DFT results

At the PBEsol level, BiInS3 (space group P21/m) shows a mean distance from Bi to its 6 nearest neighbours of 2.823 Å.
At the r²SCAN level, Cs2Li4BiSb (space group Pmm2) shows a mean distance from Bi to its 6 nearest neighbours of 2.868 Å.